Calculated properties

Formula; Space group; System; Theory; Remark; Result
AlRh₈; I4/mmm; -; r²SCAN+D3(BJ); -; density of states within about 0.2 eV of the Fermi energy 1.431 states/eV per atom
U2N2Te; I4/mmm; -; DFT-LDA; -; "density of states within about 0.2 eV of the Fermi energy 1.665 states/eV per atom; spin polarisation near the Fermi level 91.39 %; largest on-site spin moment 1.430 μB"
InAu2Sb; P4/mmm; (110) surface, 8.4 Å film; HISS; doubtful; density of states within about 0.2 eV of the Fermi energy 0.292 states/eV per atom
C₃Ti₂W₂(110) surface; C2/m; t_film = 8.7 Å; DFT-LDA; -; density of states within about 0.2 eV of the Fermi energy 0.535 states/eV per atom
Ag₈Y(110) surface; I4/mmm; t_film = 12.4 Å; HSE06 hybrid DFT; -; density of states within about 0.2 eV of the Fermi energy 0.376 states/eV per atom
RuZr₅(110) surface; P4/mmm; t_film = 4.6 Å; r2SCAN meta-GGA; -; density of states within about 0.2 eV of the Fermi energy 1.165 states/eV per atom
TaNbMo2; Cmm2; (010) surface, 9.2 Å film; HSE06 hybrid DFT; -; density of states within about 0.2 eV of the Fermi energy 0.701 states/eV per atom
Al₂PtSr(112̄0) surface; R3̄m; t_film = 8.6 Å; DFT (PBEsol); doubtful; density of states within about 0.2 eV of the Fermi energy 0.705 states/eV per atom
Ge₂MoZr₂(100) surface; P4/mbm; t_film = 13.6 Å; HISS+SOC; -; density of states within about 0.2 eV of the Fermi energy 0.463 states/eV per atom
Ir2Ni; -; (001) film, about 12 Å thick ({110} on the underlying cubic axes), with Cu for the outermost Ir; HSE06 hybrid DFT; -; density of states within about 0.2 eV of the Fermi energy 0.721 states/eV per atom
Pd₄Pt₅Rh; P4/mmm; -; mBEEF; -; density of states within about 0.2 eV of the Fermi energy 1.725 states/eV per atom
PtZn₃(100) surface; I4/mmm; t_film = 7.5 Å; HSE06 hybrid DFT; doubtful; density of states within about 0.2 eV of the Fermi energy 0.198 states/eV per atom
CoGe₂Nb; P4/nmm; -; DFT-LDA; -; density of states within about 0.2 eV of the Fermi energy 0.581 states/eV per atom
PtU(001) surface; Cmcm; t_film = 6.0 Å; BEEF-vdW; -; "density of states within about 0.2 eV of the Fermi energy 2.289 states/eV per atom; spin polarisation near the Fermi level 58.17 %; largest on-site spin moment 2.185 μB"
Ag₇In₆(101̄1) surface; R3̄m; t_film = 14.4 Å; HSE12; -; density of states within about 0.2 eV of the Fermi energy 0.223 states/eV per atom
C40 Si₂Ti(0001) surface; -; t_film = 4.4 Å; r2SCAN meta-GGA; -; density of states within about 0.2 eV of the Fermi energy 0.658 states/eV per atom